Relaxed structures from a DFT study of an O vacancy near the interface of Al2O3 on In-terminated InP(001)

They can include metastable forms and reference structures, such as a clean host or a free molecule. Learned potentials proposed many of the starting structures, and made any amorphous part.

A periodic cell (Al58H2In56O97P48, charge +1, net moment 1 μB), relaxed in r2SCAN:
261
Lattice="11.8136 0 0 0 11.8136 0 0.3338 0.4991 31.6408" pbc="T T T"
In 6.489 5.737 0.022
In 0.521 0.127 0.104
O 7.895 10.836 0.132
In 9.009 3.066 0.172
In 2.788 3.294 0.231
In 11.5 6.331 0.186
In 6.07 0.056 0.418
In 2.959 9.106 1.031
In 8.945 9.24 0.958
P 4.531 4.772 1.522
P 7.417 1.793 1.692
P 10.304 4.669 1.702
P 1.552 1.73 1.835
P 1.365 7.43 1.844
P 7.322 7.504 1.783
P 10.66 10.801 1.877
P 4.564 10.675 2.046
In 5.904 3.3 3.127
In 8.971 0.338 3.201
In 11.838 3.225 3.189
In 3.077 6.086 3.201
In 8.861 6.113 3.26
In 0.067 9.131 3.324
In 2.987 0.361 3.396
In 5.985 9.022 3.372
P 4.553 1.817 4.736
P 10.371 1.812 4.738
P 1.556 4.654 4.678
P 7.383 4.666 4.726
P 10.37 7.612 4.709
P 7.513 10.605 4.675
P 4.422 7.61 4.764
P 1.563 10.591 4.791
In 6.013 0.265 6.157
In 11.848 0.289 6.174
In 3.017 3.226 6.204
In 8.888 3.241 6.216
In 0.089 6.161 6.152
In 5.952 6.163 6.209
In 8.939 9.127 6.188
In 3.017 9.13 6.26
P 1.529 1.748 7.657
P 7.441 1.741 7.684
P 4.476 4.702 7.683
P 10.402 4.718 7.65
P 1.518 7.645 7.679
P 7.435 7.668 7.652
P 4.519 10.63 7.664
P 10.394 10.617 7.659
In 3.011 0.28 9.124
In 8.93 0.274 9.143
In 5.961 3.232 9.139
In 11.868 3.232 9.124
In 3.008 6.181 9.138
In 8.935 6.207 9.114
In 5.972 9.141 9.138
In 11.857 9.142 9.131
P 4.467 1.772 10.605
P 10.405 1.758 10.616
P 1.508 4.733 10.603
P 7.452 4.733 10.583
P 4.503 7.639 10.604
P 10.396 7.669 10.618
P 1.512 10.631 10.599
P 7.448 10.614 10.61
In 5.982 0.315 12.043
In 8.937 3.277 12.048
In 2.971 9.102 12.008
In 11.862 0.281 12.111
In 2.989 3.268 12.051
In 6.006 6.196 12.095
In 11.871 6.202 12.103
In 8.91 9.133 12.081
P 4.472 10.584 13.41
P 7.444 1.829 13.504
P 4.501 4.703 13.537
P 1.492 1.848 13.551
P 10.372 4.749 13.581
P 7.492 7.644 13.607
P 1.525 7.694 13.583
P 10.355 10.608 13.572
In 3.04 0.293 14.815
In 5.98 9.218 14.913
In 8.881 0.344 14.972
In 5.95 3.229 15.035
In 3.042 6.193 14.975
In 11.796 3.283 15.082
In 11.744 9.06 15.071
In 8.983 6.202 15.163
P 1.418 10.791 16.28
P 4.683 1.446 16.379
P 4.607 7.66 16.43
P 7.303 10.783 16.425
P 10.304 1.777 16.536
P 1.614 4.723 16.496
P 7.426 4.659 16.59
P 10.556 7.51 16.74
In 2.977 9.226 17.411
In 3.016 2.865 17.479
In 8.867 9.176 17.516
In 0.198 0.511 17.923
In 6.362 6.521 17.916
In 8.807 3.094 18.139
O 1.467 8.081 18.343
In 6.078 12.086 18.395
In 0.915 6.124 18.512
O 7.408 8.116 18.631
O 1.467 2.015 18.656
O 7.578 1.596 19.141
O 4.246 3.327 19.102
H 9.62 4.1 19.272
O 2.767 10.158 19.332
O 8.615 10.365 19.328
O 3.048 6.021 19.616
O 4.382 0.655 19.766
Al 4.363 4.89 19.825
Al 1.383 9.074 19.773
O 11.272 11.884 19.791
O 0.637 4.556 19.912
O 5.797 5.931 19.881
O 5.71 10.238 19.852
Al 7.233 9.282 19.962
Al 1.102 2.89 20.118
O 11.572 9.461 20.217
Al 10.099 10.534 20.354
Al 4.058 10.816 20.362
Al 4.222 2.214 20.662
O 11.737 6.934 20.677
Al 7.606 1.823 20.893
O 11.501 2.397 21.021
O 2.472 2.747 21.221
Al 2.903 6.764 21.185
O 2.2 8.327 21.153
O 5.993 2.49 21.268
O 9.416 9.166 21.328
Al 0.306 5.438 21.397
O 7.034 8.173 21.404
Al 11.518 0.7 21.482
O 4.339 4.211 21.454
Al 6.041 6.707 21.494
O 8.785 2.825 21.578
Al 10.987 8.285 21.575
O 10.029 11.644 21.868
O 7.308 0.367 21.99
O 3.22 10.57 22.02
O 4.382 6.864 22.136
Al 10.337 3.113 22.188
O 1.97 5.575 22.173
O 4.203 1.127 22.352
O 10.884 4.784 22.459
O 1.14 0.64 22.576
Al 5.749 3.908 22.565
Al 2.849 3.988 22.55
O 6.677 5.442 22.583
Al 8.439 8.425 22.63
Al 2.114 9.236 22.685
Al 5.876 1.101 22.828
O 9.904 7.33 22.763
O 0.273 9.14 22.797
Al 8.691 11.568 23.034
Al 2.831 12.011 23.05
O 10.977 2.171 23.527
O 6.367 2.653 23.665
O 4.3 4.518 23.748
Al 10.221 5.923 23.724
O 8.521 9.938 23.737
O 1.55 3.594 23.771
O 2.804 8.019 23.817
Al 3.769 6.502 23.911
Al 0.96 1.889 23.985
O 7.564 7.656 24.022
O 8.77 1.077 24.208
Al 11.799 10.29 24.159
Al 7.174 5.967 24.258
O 1.874 10.308 24.301
O 2.713 1.185 24.542
O 8.844 5.125 24.451
O 6.181 12.139 24.505
O 11.714 6.24 24.655
Al 7.25 1.713 24.845
Al 1.163 4.976 24.891
O 5.23 6.735 24.868
Al 10.252 1.601 25.179
O 2.713 5.709 25.268
Al 2.41 8.909 25.296
Al 8.171 8.912 25.253
O 6.687 4.737 25.448
O 12.043 1.429 25.518
Al 4.915 4.633 25.47
O 6.332 9.505 25.536
O 10.971 9.485 25.495
O 9.415 7.518 25.744
Al 8.435 4.102 25.934
Al 11.348 7.689 25.895
O 10.153 3.298 26.016
Al 5.393 8.1 26.045
Al 6.044 11.182 26.025
Al 3.622 1.393 26.076
O 4.496 2.995 26.161
O 7.757 2.472 26.283
O 1.245 8.223 26.391
O 3.73 8.66 26.403
O 9.693 0.434 26.536
O 1.04 4.217 26.496
O 4.532 11.794 26.663
O 8.55 9.684 26.864
Al 10.236 10.478 26.928
Al 0.732 0.933 27.084
O 4.441 5.323 27.11
Al 2.593 4.975 27.242
O 11.062 6.489 27.231
Al 11.382 3.544 27.277
Al 9.298 6.611 27.254
O 6.516 7.411 27.255
O 12.056 11.123 27.275
O 2.37 1.411 27.352
O 6.904 12.038 27.368
O 8.6 5.024 27.463
Al 8.38 1.255 27.632
Al 2.583 8.026 27.805
Al 4.809 3.598 27.946
O 11.503 1.958 28.1
O 1.898 6.36 28.111
Al 7.614 8.841 28.239
Al 5.525 6.311 28.333
O 3.075 3.731 28.466
O 10.765 9.414 28.451
Al 5.38 12.081 28.522
O 4.894 2 28.607
Al 12.056 6.097 28.598
O 4.115 7.508 28.633
O 6.024 9.682 28.567
O 6.134 4.602 28.693
O 8.81 7.463 28.655
O 8.522 2.651 28.788
O 11.659 4.391 28.847
Al 0.382 10.323 28.82
Al 7.866 4.239 28.947
O 1.974 9.469 28.887
Al 3.077 1.857 28.986
O 9.192 12.1 29.063
O 3.682 11.882 29.316
Al 10.64 1.189 29.474
Al 5.164 8.56 29.59
Al 9.961 8.385 29.694
O 11.449 7.104 29.823
O 8.412 9.519 29.752
O 6.152 7.119 29.935
O 11.772 11.673 29.934
Al 3.007 10.463 29.991
Al 8.038 11.186 30.03
O 6.439 11.985 30.011
O 1.731 2.094 30.167
Al 0.574 3.454 30.204
O 8.14 4.849 30.629
O 4.185 9.377 30.746
O 10.909 2.461 30.762
H 4.293 2.891 30.918
O 1.306 4.713 31.19
O 10.348 8.456 31.436
O 2.11 10.825 31.444

A periodic cell (Al58H2In56O97P48, charge +1, net moment 1 μB), relaxed in r2SCAN:
261
Lattice="11.8136 0 0 0 11.8136 0 0.3338 0.4991 31.6408" pbc="T T T"
In 6.488 5.747 0.014
In 0.532 0.133 0.116
O 7.913 10.852 0.136
In 9.01 3.07 0.18
In 2.788 3.306 0.237
In 11.517 6.312 0.204
In 6.08 0.057 0.425
In 2.963 9.103 1.027
In 8.948 9.242 0.963
P 4.535 4.781 1.524
P 7.419 1.796 1.699
P 10.303 4.665 1.715
P 1.558 1.737 1.841
P 7.319 7.509 1.782
P 1.372 7.431 1.853
P 10.665 10.802 1.883
P 4.566 10.674 2.044
In 5.905 3.305 3.13
In 8.973 0.338 3.204
In 11.838 3.221 3.2
In 3.081 6.088 3.209
In 8.858 6.117 3.261
In 0.068 9.132 3.328
In 2.992 0.36 3.397
In 5.984 9.022 3.374
P 4.556 1.819 4.736
P 10.371 1.808 4.745
P 1.559 4.653 4.682
P 7.383 4.668 4.729
P 10.37 7.612 4.71
P 7.513 10.604 4.677
P 4.425 7.611 4.77
P 1.566 10.591 4.792
In 6.013 0.264 6.157
In 11.849 0.286 6.178
In 3.017 3.223 6.207
In 8.887 3.241 6.217
In 0.088 6.16 6.153
In 5.953 6.161 6.213
In 8.938 9.125 6.189
In 3.015 9.129 6.262
P 10.402 4.716 7.65
P 1.529 1.745 7.659
P 7.44 1.74 7.684
P 4.475 4.699 7.685
P 1.516 7.644 7.679
P 7.436 7.667 7.654
P 4.519 10.629 7.663
P 10.393 10.614 7.661
In 3.01 0.275 9.125
In 8.927 0.272 9.142
In 5.959 3.228 9.14
In 11.865 3.228 9.122
In 3.005 6.178 9.137
In 8.934 6.203 9.114
In 5.968 9.139 9.136
In 11.855 9.138 9.133
P 4.465 1.766 10.604
P 10.402 1.756 10.614
P 1.504 4.729 10.601
P 7.451 4.729 10.583
P 4.499 7.637 10.601
P 10.394 7.664 10.619
P 1.51 10.627 10.6
P 7.443 10.612 10.607
In 5.98 0.311 12.044
In 2.983 3.259 12.046
In 8.937 3.273 12.048
In 2.966 9.095 12.01
In 11.858 0.278 12.108
In 6 6.191 12.089
In 11.866 6.193 12.104
In 8.903 9.129 12.074
P 4.467 10.581 13.409
P 7.444 1.825 13.504
P 4.497 4.693 13.527
P 1.484 1.847 13.55
P 10.368 4.741 13.586
P 7.487 7.639 13.597
P 1.519 7.685 13.582
P 10.346 10.607 13.562
In 3.03 0.289 14.811
In 5.979 9.211 14.906
In 8.88 0.338 14.973
In 5.948 3.227 15.028
In 3.032 6.171 14.966
In 11.792 3.275 15.091
In 11.724 9.05 15.057
In 8.975 6.201 15.158
P 1.4 10.781 16.259
P 4.678 1.446 16.368
P 4.606 7.636 16.405
P 7.298 10.779 16.422
P 10.302 1.764 16.548
P 1.614 4.709 16.506
P 7.422 4.651 16.589
P 10.548 7.503 16.732
In 2.96 9.193 17.355
In 3.022 2.855 17.495
In 8.858 9.162 17.502
In 0.204 0.493 17.927
In 6.345 6.505 17.916
In 8.799 3.085 18.14
O 1.459 8.063 18.322
In 6.058 12.09 18.375
In 0.943 6.102 18.537
O 7.389 8.109 18.616
O 1.482 1.98 18.669
O 7.554 1.593 19.143
O 4.225 3.332 19.13
H 9.59 4.087 19.292
O 2.785 10.123 19.262
O 8.62 10.342 19.336
O 4.367 0.661 19.738
O 3.028 6.04 19.651
Al 1.402 9.076 19.743
O 5.704 10.25 19.821
O 11.293 11.857 19.806
O 0.647 4.514 19.91
Al 4.337 4.896 19.85
O 5.774 5.94 19.888
Al 7.207 9.284 19.932
Al 1.117 2.856 20.13
O 11.577 9.425 20.184
Al 10.117 10.51 20.336
Al 4.035 10.82 20.321
O 11.708 6.871 20.64
Al 4.203 2.178 20.688
Al 7.579 1.817 20.892
O 11.506 2.369 21.02
O 2.481 2.735 21.242
Al 2.867 6.785 21.225
O 2.097 8.318 21.178
O 5.968 2.473 21.294
O 9.451 9.143 21.327
Al 0.3 5.393 21.392
O 7.044 8.178 21.395
Al 11.563 0.677 21.503
O 4.333 4.228 21.48
Al 6.014 6.723 21.495
Al 11.016 8.243 21.524
O 8.785 2.779 21.586
O 3.165 10.561 21.882
O 10.061 11.607 21.885
O 7.306 0.355 22.007
O 4.363 6.895 22.148
Al 10.341 3.079 22.188
O 1.948 5.56 22.177
O 4.194 1.042 22.38
O 10.877 4.755 22.464
O 1.153 0.622 22.603
Al 5.737 3.925 22.584
Al 2.842 3.986 22.566
O 6.664 5.468 22.591
Al 8.476 8.37 22.59
Al 2.071 9.289 22.697
O 9.935 7.302 22.753
O 11.985 9.19 22.833
Al 5.856 1.092 22.852
Al 8.705 11.649 23.033
Al 2.822 11.876 23.148
O 10.986 2.145 23.525
O 6.337 2.659 23.684
Al 10.231 5.896 23.731
O 1.541 3.596 23.778
O 4.298 4.536 23.769
O 2.691 7.972 23.805
O 8.851 9.938 23.775
Al 3.754 6.533 23.943
Al 0.995 1.865 23.993
O 7.597 7.712 24.006
Al 10.955 10.143 23.952
O 8.755 1.134 24.214
O 2.264 10.397 24.187
Al 7.147 6.016 24.268
O 8.826 5.145 24.448
O 6.211 12.135 24.522
O 2.722 1.235 24.556
O 11.715 6.235 24.669
O 5.259 6.8 24.834
Al 7.232 1.743 24.871
Al 1.169 4.971 24.897
Al 10.266 1.61 25.18
Al 2.44 9.003 25.246
O 2.719 5.702 25.299
Al 8.226 8.883 25.309
O 6.683 4.763 25.449
O 12.046 1.437 25.526
Al 4.92 4.593 25.477
O 6.399 9.529 25.521
O 10.916 9.461 25.551
O 9.409 7.49 25.758
Al 8.437 4.124 25.933
Al 11.398 7.694 25.91
O 10.156 3.312 26.012
Al 5.419 8.14 26.035
Al 6.062 11.192 26.047
Al 3.617 1.391 26.085
O 4.519 2.978 26.18
O 7.749 2.501 26.304
O 1.277 8.289 26.36
O 3.756 8.69 26.364
O 9.684 0.442 26.531
O 1.042 4.223 26.504
O 4.548 11.805 26.682
O 8.566 9.682 26.909
Al 10.241 10.497 26.99
Al 0.733 0.932 27.085
O 4.461 5.326 27.097
Al 2.603 4.997 27.228
O 6.542 7.425 27.237
Al 11.389 3.546 27.278
O 11.09 6.524 27.252
Al 9.324 6.612 27.28
O 12.032 11.134 27.309
O 2.372 1.407 27.37
O 6.914 12.056 27.383
O 8.619 5.027 27.472
Al 8.39 1.268 27.638
Al 2.599 8.058 27.758
Al 4.816 3.609 27.959
O 11.505 1.963 28.104
O 1.911 6.391 28.089
Al 5.541 6.322 28.309
Al 7.627 8.833 28.271
O 3.079 3.75 28.459
O 10.778 9.417 28.497
Al 5.387 12.104 28.534
O 4.901 2.019 28.635
Al 12.084 6.107 28.613
O 4.132 7.527 28.593
O 6.039 9.683 28.563
O 6.149 4.614 28.689
O 8.824 7.457 28.681
O 8.539 2.652 28.807
O 11.669 4.403 28.848
Al 0.395 10.333 28.849
O 1.992 9.487 28.876
Al 3.08 1.872 28.996
Al 7.878 4.241 28.953
O 9.209 12.091 29.056
O 3.695 11.896 29.332
Al 10.645 1.199 29.482
Al 5.165 8.565 29.578
Al 9.978 8.376 29.725
O 11.467 7.101 29.844
O 8.418 9.514 29.783
O 6.157 7.126 29.919
Al 3.02 10.471 29.991
Al 8.05 11.188 30.036
O 11.778 11.688 29.956
O 6.452 11.987 30.017
O 1.737 2.112 30.176
Al 0.575 3.465 30.209
O 8.143 4.854 30.634
O 4.191 9.374 30.741
O 10.911 2.474 30.768
H 4.294 2.917 30.915
O 1.305 4.73 31.193
O 2.113 10.824 31.441
O 10.354 8.437 31.466

A periodic cell (Al58H2In56O97P48, charge +2), relaxed in r2SCAN:
261
Lattice="11.8136 0 0 0 11.8136 0 0.3338 0.4991 31.6408" pbc="T T T"
In 0.537 0.161 0.128
In 6.527 5.801 0.081
In 11.475 6.397 0.144
In 9.005 3.107 0.184
O 7.831 10.8 0.202
In 2.807 3.354 0.27
In 6.04 0.074 0.486
In 8.96 9.247 0.996
In 2.956 9.129 1.053
P 4.555 4.814 1.539
P 7.422 1.819 1.698
P 10.317 4.715 1.687
P 1.566 1.764 1.848
P 1.358 7.444 1.828
P 7.346 7.528 1.84
P 10.673 10.821 1.878
P 4.547 10.684 2.096
In 5.911 3.318 3.144
In 8.975 0.355 3.204
In 11.836 3.253 3.189
In 3.068 6.104 3.209
In 8.883 6.114 3.294
In 0.074 9.142 3.331
In 2.973 0.383 3.429
In 5.987 9.038 3.41
P 4.563 1.827 4.745
P 10.379 1.823 4.735
P 1.562 4.661 4.683
P 7.394 4.665 4.742
P 10.387 7.62 4.723
P 7.528 10.617 4.686
P 4.421 7.61 4.777
P 1.561 10.593 4.806
In 6.016 0.264 6.165
In 11.842 0.289 6.181
In 3.017 3.224 6.211
In 8.892 3.23 6.228
In 0.095 6.158 6.165
In 5.952 6.156 6.218
In 8.943 9.124 6.198
In 3.014 9.125 6.271
P 1.534 1.735 7.659
P 7.449 1.726 7.692
P 4.482 4.687 7.69
P 10.411 4.703 7.654
P 1.526 7.631 7.69
P 7.442 7.654 7.654
P 4.527 10.617 7.665
P 10.399 10.607 7.668
In 8.927 0.25 9.15
In 3.01 0.255 9.122
In 5.961 3.208 9.141
In 11.868 3.207 9.126
In 3.01 6.157 9.144
In 8.937 6.183 9.112
In 5.971 9.117 9.137
In 11.857 9.119 9.134
P 4.472 1.737 10.604
P 10.411 1.725 10.618
P 1.513 4.699 10.604
P 7.461 4.7 10.582
P 4.511 7.606 10.607
P 10.4 7.636 10.619
P 1.521 10.596 10.6
P 7.45 10.58 10.612
In 5.978 0.272 12.039
In 2.987 3.222 12.043
In 8.936 3.234 12.044
In 2.97 9.056 12.006
In 11.86 0.234 12.102
In 6.012 6.155 12.088
In 11.869 6.159 12.097
In 8.906 9.09 12.076
P 4.476 10.531 13.41
P 1.496 1.793 13.544
P 7.451 1.773 13.503
P 4.515 4.644 13.524
P 10.374 4.699 13.58
P 1.526 7.64 13.584
P 7.5 7.593 13.607
P 10.357 10.556 13.568
In 3.027 12.038 14.804
In 3.053 6.127 14.948
In 5.985 9.162 14.906
In 8.881 0.28 14.967
In 5.953 3.165 15.022
In 11.783 3.206 15.061
In 11.726 8.99 15.059
In 8.985 6.144 15.159
P 1.396 10.725 16.271
P 4.696 1.361 16.364
P 4.605 7.594 16.412
P 7.321 10.709 16.433
P 10.296 1.716 16.541
P 1.651 4.603 16.457
P 7.429 4.585 16.584
P 10.565 7.433 16.744
In 2.965 9.155 17.369
In 3.023 2.746 17.481
In 8.868 9.087 17.521
In 11.987 0.432 17.916
In 6.35 6.442 17.887
In 8.794 3.026 18.141
O 1.483 7.969 18.321
In 0.992 5.994 18.447
In 6.074 12.017 18.367
O 7.395 8.027 18.623
O 1.483 1.893 18.684
O 7.555 1.522 19.147
O 4.226 3.204 19.132
H 9.613 4.003 19.297
O 2.751 10.086 19.294
O 8.599 10.263 19.368
O 3.074 5.898 19.582
Al 1.393 8.974 19.738
O 4.4 0.571 19.788
Al 4.394 4.774 19.815
O 5.686 10.132 19.832
O 11.202 11.811 19.794
O 0.671 4.449 19.903
O 5.819 5.824 19.869
Al 7.201 9.192 19.944
Al 1.151 2.788 20.134
O 11.605 9.402 20.221
Al 4.051 10.73 20.321
Al 10.09 10.425 20.368
Al 4.236 2.103 20.695
O 11.797 6.885 20.732
Al 7.595 1.726 20.897
O 11.605 2.258 21.106
Al 2.923 6.654 21.138
O 2.26 8.232 21.097
O 5.99 2.401 21.308
O 2.485 2.591 21.289
Al 0.333 5.353 21.366
O 7.063 8.086 21.402
O 9.477 9.068 21.355
Al 11.512 0.558 21.467
O 4.343 4.122 21.461
Al 6.059 6.628 21.461
O 8.831 2.679 21.553
Al 11.052 8.238 21.612
O 3.215 10.527 21.958
O 10.089 11.506 21.979
O 7.332 12.127 22.038
O 4.396 6.788 22.098
Al 10.363 2.99 22.18
O 1.995 5.481 22.155
O 10.854 4.681 22.348
O 4.217 1.004 22.45
Al 2.875 3.903 22.557
Al 5.756 3.85 22.586
O 6.688 5.389 22.586
Al 8.46 8.367 22.634
Al 2.221 9.151 22.6
O 9.961 7.284 22.815
O 0.387 9.188 22.775
Al 5.9 1.04 22.885
O 0.921 12.097 22.854
Al 8.706 11.537 23.101
Al 2.875 11.847 23.193
O 10.977 2.175 23.601
Al 10.209 5.769 23.608
O 6.387 2.618 23.694
O 8.405 9.898 23.674
O 1.573 3.518 23.767
O 4.308 4.493 23.752
O 2.843 7.974 23.784
Al 3.778 6.444 23.861
Al 0.272 10.518 23.952
Al 0.946 1.856 24.06
O 7.593 7.623 24.071
O 8.794 1.049 24.279
Al 7.165 5.947 24.255
O 2.105 10.342 24.254
O 8.84 5.133 24.469
O 2.678 1.18 24.577
O 11.697 6.009 24.567
O 6.216 12.121 24.572
O 5.21 6.726 24.848
Al 7.272 1.705 24.896
Al 1.205 4.859 24.889
O 10.78 10.612 25.02
O 2.711 5.686 25.248
Al 2.352 8.84 25.246
Al 8.118 8.981 25.208
Al 10.237 1.658 25.274
Al 4.911 4.675 25.488
O 6.679 4.751 25.46
O 12.03 1.479 25.59
O 6.247 9.512 25.551
Al 11.342 7.361 25.733
O 9.572 7.691 25.724
O 0.844 8.432 25.916
Al 8.423 4.137 25.98
Al 5.347 8.077 26.042
Al 3.62 1.446 26.113
O 10.153 3.376 26.071
Al 6.047 11.197 26.107
O 4.469 3.061 26.194
O 7.745 2.519 26.314
O 3.596 8.541 26.45
O 1.075 4.225 26.533
O 9.681 0.622 26.7
O 4.529 11.848 26.699
O 8.546 9.807 26.757
Al 10.272 10.688 26.764
O 4.458 5.412 27.123
Al 0.758 1.02 27.154
Al 2.616 5.048 27.229
O 11.048 6.341 27.168
Al 9.305 6.696 27.212
O 6.51 7.451 27.238
Al 11.384 3.628 27.33
O 0.324 11.19 27.25
O 2.392 1.51 27.395
O 6.9 12.103 27.437
O 8.545 5.143 27.457
Al 8.355 1.364 27.734
Al 4.807 3.688 27.983
O 1.878 6.524 27.969
Al 2.751 8.081 28.014
O 11.53 2.046 28.159
Al 7.648 8.973 28.182
O 10.757 9.523 28.348
Al 5.595 6.378 28.385
O 3.08 3.849 28.504
O 6.024 9.729 28.529
O 4.899 2.09 28.638
Al 12.068 6.171 28.574
O 8.841 7.591 28.577
Al 5.38 12.176 28.573
O 6.129 4.681 28.748
O 8.504 2.792 28.811
O 4.198 7.524 28.792
Al 0.388 10.377 28.78
O 11.706 4.478 28.894
O 2.01 9.513 28.884
Al 3.089 1.951 29.035
Al 7.869 4.366 28.984
O 9.16 12.263 29.211
O 3.684 11.964 29.344
Al 10.677 1.246 29.519
Al 9.973 8.519 29.628
O 11.512 7.255 29.749
Al 5.279 8.64 29.67
O 8.427 9.636 29.687
O 11.804 11.712 29.922
O 6.288 7.211 29.964
Al 3.035 10.537 30.018
Al 8.031 11.267 30.096
O 6.415 12.031 30.065
O 1.736 2.156 30.196
Al 0.594 3.521 30.25
O 8.174 4.951 30.657
O 10.932 2.524 30.797
O 4.231 9.46 30.76
H 4.269 2.936 30.916
O 1.335 4.792 31.212
O 10.316 8.505 31.379
O 2.114 10.851 31.457
